First-principles data

With DFT-HSE06, we obtain for CsIBr2 (space group Pnma) a computed smallest direct gap of 3.17 eV.
With DFT-r2SCAN, we obtain for hexagonal Cd3(BO3)As (space group No. 194) an enthalpy of formation of -1.3 eV/atom.
With DFT-r2SCAN, we obtain for tetragonal Cs2CaF4 (space group No. 139) an enthalpy of formation of -3.5 eV/atom.
Calculations on CuBeAl (space group Imma) with DFT-r2SCAN yield a computed band gap of 0.0 eV.